Simulation summary

- α-cristobalite SiO2(101) with 4.9 single silanols per nm², band of the skeletal bend at C bonded to O and Ru (mixed with the skeletal bend at Ru bonded to six C and O; the highest in wavenumber of 3 such; 2 modes per cell) at the reacting site after the step Ru(chd)(CO)3 → Ru(chd)(CO)2* + CO (chd = 1,3-cyclohexadiene), 1.6 nm² cell: rev-vdW-DF2 (remark: not checked against measurements; the product may have lower forms) IR intensity per cell from the dynamic dipole normal to the surface 7.1 km/mol
- bare monoclinic HfO2(-111), F atom (in C2F3O2; bonded to C; one of 3 alike) of reacted CF3COOH (split into C2F3O2 (on Hf) and H (on O)), coverage 0.76 per nm²: r2SCAN ΔSCF on r2SCAN+rVV10 geometries (remark: its lab check passed, but had no case like this; other products may be lower) F 1s BE (vs. E<sub>vac</sub> of the adsorbate-free surface, one-point calibration to experiment) 693.21 eV
- silicon (001) (clean, 2x1 reconstruction), band of the symmetric Ge-H stretch of GeH2 bonded to two Ge (one mode per cell) at the reacting site after the step Ge2H6(g) → Ge2H5* + H* (at neighbouring atoms of two dimers in one row (bare Si and bare Ge)), 2.4 nm² cell: PBEsol (remark: not checked against measurements; the product may have lower forms) IR intensity per cell from the dynamic dipole normal to the surface 25 km/mol
- polar orthorhombic (Pca21) ZrO2, clamped to the polar phase's (101) plane at +3% biaxial strain, in its own lowest orientation: r2SCAN+rVV10 (remark: not checked against measurements) calculated band gap 4.28 eV